Calculations on PdCu4Ge [C2/m, #12] with DFT (r2SCAN) yield a Fermi-level DOS projected onto Pd 4d orbitals (per eV per Pd atom) of 0.27, a Fermi-level DOS projected onto Cu 3d orbitals (per eV per Cu atom) of 0.12, a Fermi-level DOS projected onto Ge 4s orbitals (per eV per Ge atom) of 0.084 and a Fermi-level DOS projected onto Ge 4p orbitals (per eV per Ge atom) of 0.51.
Calculations on Sc3CoB7 [Cmcm, #63] with DFT (r2SCAN) yield an average Bader volume of Sc of 9.7 Å3, an average Bader volume of Co of 9.7 Å3 and an average Bader volume of B of 9.7 Å3.
Calculations on Y2Ir3Al [R-3m] with DFT (r2SCAN) yield an unscreened free-carrier plasma energy ħω_p of 4.17 eV, a minimum Drude plasma frequency over polarization directions of 3.38 eV, a solar energy absorption of an opaque layer of 41 %, a T_vis of a 10 nm film of 22 % and an average interband ε₂ between 800 and 2500 nm of 36.
Calculations on C8H4N2O2 [P2_1/c, #14] with DFT (r2SCAN) yield a r2SCAN band gap before spin-orbit correction of 3.26 eV.
Calculations on BaAg2Ge2 [I4/mmm, #139] with DFT (r2SCAN) yield an average Ba Bader charge of 1.28 e, an average Ag Bader charge of -0.23 e and an average Ge Bader charge of -0.41 e.
Calculations on RuPd2Pt2 [R-3m, #166] with DFT (r2SCAN) yield an unscreened free-carrier plasma energy ħω_p of 6.24 eV, a minimum Drude plasma frequency over polarization directions of 5.08 eV, a plasmonic FOM (−Re ε/Im ε) at 633 nm of 1.1, a solar energy absorption of an opaque layer of 20 %, a T_vis of a 10 nm film of 15 % and a hyperbolic spectral bandwidth Δ(ħω) of 0.00 eV.
With DFT (r2SCAN), we obtain for Ta2RuPt [I4/mmm, #139] a λ_dip (reflectance) of 740 nm and a minimum reflectance of the dip of 47 %.
Calculations on Ti4VCo5 [P4/mmm, #123] with DFT (r2SCAN) yield a Ti 3d electron count per atom (filled states) of 2.9, a barycentre of the filled part of the Ti 3d band referenced to the Fermi energy of -2.38 eV, a V 3d electron count per atom (filled states) of 4.0, a barycentre of the filled part of the V 3d band referenced to the Fermi energy of -1.85 eV, a Co 3d electron count per atom (filled states) of 7.8 and a barycentre of the filled part of the Co 3d band referenced to the Fermi energy of -2.62 eV.
With DFT (r2SCAN), we obtain for EuPd2Si2 [I4/mmm, #139] a modulus of rigidity (G) of 50.7 GPa, a modulus of elasticity of 133 GPa, a Poisson's ratio ν of 0.31, a ρ of 7.86 g/cm³, a bulk modulus of elasticity of 115 GPa and a universal elastic anisotropy index of 0.33.
With DFT (r2SCAN), we obtain for MnNiRhPt [Pmmm, #47] a plasma energy ħω_p of 4.36 eV, a root-mean-square Fermi velocity of 3.77 ×10⁵ m/s, a ρλ of 11.0 ×10⁻¹⁶ Ω m², a ħω_p,min of 3.99 eV, a Drude plasma energy (maximum over directions) of 4.72 eV and a ρλ along the most favorable axis of 10.1 ×10⁻¹⁶ Ω m².
Calculations on Rb2UO2S2 [C2/m, #12] with r2SCAN+rVV10 yield a C44 of 19.7 GPa, a C55 of 13.6 GPa, a C66 of 9.8 GPa, a C15 of 0.1 GPa, a C25 of 2.1 GPa and a C35 of -0.7 GPa.
With DFT (r2SCAN), we obtain for BaMgGa2Al2 [P-3m1, #164] a reflectance at 450 nm of 61 %, a reflectance at 550 nm of 60 %, a reflectance at 633 nm of 58 % and a reflectance at 650 nm of 58 %.